First-principles data

Formula & Functional & Remark & E_a relative to separately adsorbed reactants [eV] \\
\hline
reaction HF* + O* → OH* + F* on Mo(321) & rev-vdW-DF2 & this method missed its lab check & 0.03 \\